We ran r²SCAN+rVV10 on the band of the bend of OH bonded to two Al (the 2nd highest in wavenumber of 3 such; 2 modes per cell) at the reacting site before the step O-H* + SiCl4 → O-SiCl3* + HCl on α-Al₂O₃(0001) (hydroxylated, bridging OH: 15.3 nm⁻²) (1.4 nm² surface cell) (remark: not checked against measurements; less sure, as it couples to atoms that were held) and found that its infrared intensity (per cell, field normal to the surface) is 4.6 km/mol.

We ran RPBE//r²SCAN+rVV10 on the reaction HBpin → B(pin)* + H* (HBpin = pinacolborane) on clean tungsten (110) surface (surface cell area 1.13 nm²) (remark: r2SCAN+rVV10 missed its lab check on barriers) and found that its activation barrier (from the adsorbed state) is 0.08 eV and its transition-state energy (relative to the separated reactants) is -0.31 eV.

When aniline adsorbed on amorphous SiO2 with 4.1 F per nm² (coverage 0.69 per nm², intact) is calculated with RPBE-D3//r²SCAN+rVV10 (remark: not checked against measurements; one small patch, and a learned potential made the glass; the surface is metastable, as it has a lower form), the adsorption energy (negative if bound) is -0.61 eV.

We ran ωB97M-V/SMD//B3LYP-D4 on the third intermediate in the aqueous cleavage of the Si-N bond of Si(OSiH3)2(NH2)-NHSiH3 (a cluster model of silicon oxynitride) by HF with H3O⁺ (3 further explicit waters, etchant at 1 mol/L, its parts already together, associative path; at this point: adduct) and found that its Si-N Wiberg bond order (bond to the leaving group) is 0.47, its intrinsic atomic orbital charge on the central Si is 1.82 e, its intrinsic atomic orbital charge on the leaving N is -0.92 e and its Si-F Wiberg bond order (new bond) is 0.51.

We ran DFT-r2SCAN on ScRuSi (space group No. 189) (structure optimized with r2SCAN) and found that its ballistic conductance per area (across the (0001) plane) is 0.391 ×10¹⁵ S/m², its ballistic conductance per area (across the (10-10) plane) is 0.0843 ×10¹⁵ S/m², its ballistic conductance per area (across the (11-20) plane) is 0.0834 ×10¹⁵ S/m² and its ballistic conductance per area (across the (10-11) plane) is 0.341 ×10¹⁵ S/m².

We ran r²SCAN+rVV10 on Zr(NEtMe)4 adsorbed on hydroxylated hexagonal La2O3(0001), with 10.0 OH per nm² (coverage 0.83 per nm², intact) (remark: not checked against measurements; one of several forms of this termination; the surface is metastable, as it has a lower form; a bond of the surface opens) and found that its adsorption energy (negative if bound) is -1.96 eV.

We ran r²SCAN with spin–orbit coupling + Boltzmann transport with a constant mean free path on BaNb₄O₆ (space group No. 123) (structure optimized with r2SCAN) (remark: the same calculation in r2SCAN missed its lab check) and found that its apparent carrier density from the size of the mean Hall coefficient at 295 K is 8.23 ×10²² cm⁻³ and its Hall mobility at 295 K per nm of mean free path is 0.309 cm²/(V s).

We ran r²SCAN+rVV10//rev-vdW-DF2 on the elementary step CH₃N(CH₃)CH₂CHN(CH₃)CH₃* + * → CH₃N(CH₃)CH₂CHN(CH₂)CH₃* + H* on NiSi₂(111) with Si termination (remark: the same calculation in rev-vdW-DF2 missed its lab check) and found that its activation barrier from the adsorbed reactant is 1.09 eV.